First-principles data

Calculations on a Σ13(510) grain boundary in Cu with a vacancy at the loose site and substitutional S at the tight site with r2SCAN yield a mean segregation energy ΔE_seg per point defect of -0.441 eV, an excess volume per unit grain boundary area of 1.13 Å and a specific resistance of 0.5324 fΩ m².

With PET-MAD (a learned potential), we obtain for the Ru(10-13) GB with S_i at site 1 and S_Ru at the large-volume site a mean segregation energy ΔE_seg per point defect of -0.749 eV, a grain boundary energy of -0.454 J m⁻² and an excess volume per unit grain boundary area of 1.25 Å.